{"formula": "ZrInCuTeSe₂", "sg": "Cmcm", "xc": "r²SCAN+rVV10", "number of 5s electrons per tellurium atom in filled states": 1.7, "occupied Te 5s band centre relative to EF [eV]": -11.96, "number of 5p electrons per tellurium atom in filled states": 4.5, "occupied Te 5p band centre relative to EF [eV]": -3.47, "number of 4p electrons per selenium atom in filled states": 4.6, "occupied Se 4p band centre relative to EF [eV]": -3.74}
{"formula": "Mo₂InScO₈", "sg": "P3̄m1", "xc": "r²SCAN+U", "number of 4d electrons per molybdenum atom in filled states": 3.4, "DOS-weighted average of E − E_VBM over occupied Mo 4d states [eV]": -4.51, "number of 2p electrons per oxygen atom in filled states": 4.8, "DOS-weighted average of E − E_VBM over occupied O 2p states [eV]": -2.86}
{"formula": "Sn₂CeNaCl₈", "sg": "P1̄", "xc": "r²SCAN+U", "number of 5d electrons per cerium atom in filled states": 1.5, "number of 4f electrons per cerium atom in filled states": 1.2, "DOS-weighted average of E − E_VBM over occupied Ce 4f states [eV]": -0.14, "number of 5s electrons per tin atom in filled states": 1.9, "DOS-weighted average of E − E_VBM over occupied Sn 5s states [eV]": -4.83, "number of 5p electrons per tin atom in filled states": 1.3}
{"formula": "Ag4Zn8In", "sg": "Pmm2", "xc": "DFT-r2SCAN", "number of 5p electrons per indium atom in filled states": 2.6, "occupied In 5p band centre relative to EF [eV]": -3.40}
{"formula": "C₁₃H₁₇FO₂", "sg": "C2", "xc": "r²SCAN+rVV10", "number of 2p electrons per fluorine atom in filled states": 5.2, "DOS-weighted average of E − E_VBM over occupied F 2p states [eV]": -5.50}
{"formula": "Na3La2PuS6", "sg": "C2/m", "xc": "r²SCAN+rVV10", "number of 5d electrons per lanthanum atom in filled states": 1.7, "number of 4f electrons per lanthanum atom in filled states": 0.2, "DOS-weighted average of E − E_VBM over occupied La 4f states [eV]": -2.16, "number of 6d electrons per plutonium atom in filled states": 2.0, "number of 5f electrons per plutonium atom in filled states": 5.3, "DOS-weighted average of E − E_VBM over occupied Pu 5f states [eV]": -0.61}
{"formula": "RhAgTe₄", "sg": "P2/m", "xc": "r²SCAN+rVV10", "number of 5p electrons per tellurium atom in filled states": 4.2, "occupied Te 5p band centre relative to EF [eV]": -3.27}
{"formula": "DyAuIn", "sg": "P-62m", "xc": "DFT-r2SCAN", "number of 5d electrons per dysprosium atom in filled states": 2.1, "occupied Dy 5d band centre relative to EF [eV]": -2.61, "number of 5d electrons per gold atom in filled states": 9.5, "occupied Au 5d band centre relative to EF [eV]": -5.31, "number of 5s electrons per indium atom in filled states": 1.2, "occupied In 5s band centre relative to EF [eV]": -6.07}
{"formula": "Pt₉Zr₂Hf", "sg": "P4/mmm", "xc": "DFT-r2SCAN", "number of 5d electrons per hafnium atom in filled states": 2.9, "occupied Hf 5d band centre relative to EF [eV]": -4.82, "number of 4d electrons per zirconium atom in filled states": 2.9, "occupied Zr 4d band centre relative to EF [eV]": -4.69, "number of 5d electrons per platinum atom in filled states": 8.9, "occupied Pt 5d band centre relative to EF [eV]": -4.50}
{"formula": "IrBaSbO₆", "sg": "P312", "xc": "DFT-r2SCAN", "number of 5p electrons per antimony atom in filled states": 1.0, "DOS-weighted average of E − E_VBM over occupied Sb 5p states [eV]": -5.71, "number of 2p electrons per oxygen atom in filled states": 5.0, "DOS-weighted average of E − E_VBM over occupied O 2p states [eV]": -3.77}
{"formula": "Zn₂Ag₄La", "sg": "I4/mmm", "xc": "DFT-r2SCAN", "number of 3d electrons per zinc atom in filled states": 10, "occupied Zn 3d band centre relative to EF [eV]": -7.50}
{"formula": "AgMnF₄·4H₂O", "sg": "P2₁/m", "xc": "r²SCAN+U+rVV10", "number of 4d electrons per silver atom in filled states": 9.9, "DOS-weighted average of E − E_VBM over occupied Ag 4d states [eV]": -1.27, "number of 3d electrons per manganese atom in filled states": 4.8, "DOS-weighted average of E − E_VBM over occupied Mn 3d states [eV]": -4.96, "number of 2p electrons per oxygen atom in filled states": 5.0, "DOS-weighted average of E − E_VBM over occupied O 2p states [eV]": -5.90}